(100)-oriented Au2 In1 Pd1 surface (I-4m2), 10.3 Å film by optB86b-vdW -> vacuum work function 4.84 eV
(110)-oriented H6 K3 Re1 surface (Fm-3m), 9.0 Å film by DFT (LDA) -> vacuum work function 2.31 eV
(110)-oriented Hf1 In4 Pd5 surface (P4/mmm), 7.0 Å film by r²SCAN+SOC -> vacuum work function 4.42 eV
(110)-oriented Fe1 Lu1 N1 O1 surface (P4/mmm), 4.6 Å film by DFT (PBEsol) -> vacuum work function 2.97 eV
(100)-oriented Mg1 Pt2 Sc2 surface (P4/mbm), 3.7 Å film by DFT (PBEsol) -> vacuum work function 3.31 eV
Cu1 Hf1 Ti1, (110) surface slab, about 11 Å thick, with Au for the outermost Cu by vdW-DF-cx -> vacuum work function 3.72 eV
(110)-oriented B2 Ti1 W1 surface (Amm2), 4.4 Å film by hybrid DFT (HSE06) -> vacuum work function 4.56 eV
(110)-oriented Al1 Fe1 Mn1 W1 surface (F-43m), 4.1 Å film by PBEsol+SOC -> vacuum work function 4.84 eV
(110)-oriented Pt5 Sc1 Zn4 surface (P4/mmm), 6.1 Å film by vdW-DF-C09 -> vacuum work function 4.37 eV
(100)-oriented Ge1 Ti1 Y1 surface (I4/mmm), 4.0 Å film by r²SCAN+rVV10 -> vacuum work function 3.40 eV
(100)-oriented Ag2 Ca3 Zn1 surface (Cmmm), 5.1 Å film by DFT (PBEsol) -> vacuum work function 2.72 eV
Zr6CN2 (P-31m), (10-10) surface, 4.9 Å film by SOGGA -> vacuum work function 3.07 eV
(010)-oriented C1 Ge1 Si2 surface (C2/m), 3.5 Å film by MVS -> vacuum work function 4.97 eV
(100)-oriented Nb1 Ni1 O4 surface (C2/m), 11.4 Å film by DFT (PBEsol) (remark: doubtful) -> vacuum work function 6.07 eV
TbTaO4 (C2/c), (010) surface, 10.9 Å film by DFT (PBEsol) (remark: doubtful: the run may have ended in a false, metastable or unconverged electronic or spin state) -> vacuum work function 5.19 eV
(100)-oriented Hf1 Si1 Ti1 surface (P4/nmm), 11.2 Å film by AM05 -> vacuum work function 3.40 eV
(010)-oriented Ag2 As1 Se3 surface (Imm2), 6.0 Å film by DFT (PBEsol) (remark: doubtful) -> vacuum work function 5.26 eV
(11-20)-oriented Pt3 Rh1 surface (R-3m), 4.1 Å film by DFT (PBEsol) -> vacuum work function 5.26 eV
(100)-oriented B2 Co2 Hf1 surface (I4/mmm), 6.8 Å film by DFT (LDA) -> vacuum work function 4.84 eV
(11-20)-oriented La2 Pd1 Pt3 Sn2 surface (P3m1), 9.2 Å film by DFT (r2SCAN) -> vacuum work function 3.66 eV
(110)-oriented Cu1 Mg1 Rh1 Sn1 surface (F-43m), 6.7 Å film by vdW-DF-cx -> vacuum work function 4.09 eV
(10-10)-oriented Cd1 Sn1 Yb1 surface (P-62m), 19.4 Å film by HSE03 -> vacuum work function 3.51 eV
(110)-oriented Ba1 Mg3 surface (Fm-3m), 11.0 Å film by vdW-DF-cx -> vacuum work function 1.23 eV
(110)-oriented Co1 Ni3 Pt1 surface (I4mm), 7.3 Å film by DFT (PBEsol) -> vacuum work function 5.14 eV
(010)-oriented ordered Hf0.5Zr1.5N surface (Amm2), 15.2 Å film by r²SCAN+SOC -> vacuum work function 3.31 eV
(100)-oriented Ag2 Pt1 Y1 surface (I4/mmm), 6.0 Å film by N12 -> vacuum work function 3.74 eV
(11-20)-oriented Ca2 Ga2 Sr1 Zn2 surface (R-3m), 4.5 Å film by DFT (PBEsol) -> vacuum work function 3.01 eV
(100)-oriented La2 Mg1 Y1 surface (C2/m), 10.5 Å film by HISS -> vacuum work function 3.03 eV
(100)-oriented Ca1 Ga1 Ge1 Rh2 surface (I4mm), 10.4 Å film by SG4 -> vacuum work function 3.97 eV
(100)-oriented Cl1 Ni1 O3 Sr2 surface (P4/nmm), 9.5 Å film by DFT (PBEsol) -> vacuum work function 4.25 eV
(100)-oriented Ca1 Ga2 Pt2 surface (P4/nmm), 6.1 Å film by r²SCAN+rVV10 -> vacuum work function 3.96 eV
As2 Se3, substitutional bromine impurity at the selenium site (3-fold site) in a sheet, 1 in 27 by DFT (PBEsol) (remark: doubtful) -> vacuum work function 4.30 eV